When the aqueous half-reaction [Cu(CHN4)(H2O)4]⁺ + e⁻ ⇌ [Cu(CHN4)(H2O)2] + 2 H2O (ligand, in any protonation state: tetrazolate) is calculated with PBE0-D3(BJ)/SMD//B3LYP-D4 with no outer waters and a literature proton hydration energy (remark: the same calculation in ωB97M-V/SMD missed its lab check; the method's mean absolute error on like measurements is 0.38 V; a structure keeps a stray imaginary mode), the E°_red (vs. SHE) is 0.52 V.
When Ti(CH$_{3}$)Cl$_{2}$* dissociation to Ti(CH$_{3}$)Cl* + Cl* on the (110) face of the γ phase of TiAl, Al-terminated is calculated with optB88-vdW//rev-vdW-DF2 (remark: this method puts whole depositions too far uphill), the ΔE$_{r}$ (each adsorbed species calculated separately) is 0.37 eV.
We ran BEEF-vdW on rescaled rev-vdW-DF2 geometries on C out-diffusion at the Rh(100) surface (1.7 C atoms/nm², from its most stable site up to 2.15 Å deep to that on the surface) and found that its overall classical barrier height (ZPE excluded) is 0.53 eV.
We ran r2SCAN-D4//ωB97X-D3(BJ) on the gas-phase electron-impact dissociative ionization AgCl(NH$_{3}$) + e⁻ → NH$_{3}$⁺ + AgCl + 2e⁻ (remark: not checked against measurements) and found that its 0 K thermochemical limit for the reaction is 11.29 eV.